Computed values

[DFT-r2SCAN] H impurity at the Σ9 (221)[1-10] symmetric tilt grain boundary in face-centered cubic Ir, lowest-energy site, one solute atom per 0.89 nm²: minimum H-Ir distance from the solute = 1.72 Å, q_Bader of the H solute = -0.05 e, Voronoi volume of the H solute = 11.1 Å^3